Simulation summary

| formula | case | theory | remark | quadrupole coupling C_Q of ¹⁷O [MHz] |
|---|---|---|---|---|
| a-InGaZnO4 (low density, 4.75 g/cc) | O atom (bonded to 1 In and 3 Zn at 1.83 to 2.43 Å), defect-free, quenched sample 6 | r2SCAN with semicore states | such values missed their lab check; a learned potential made the glass | -3.54 |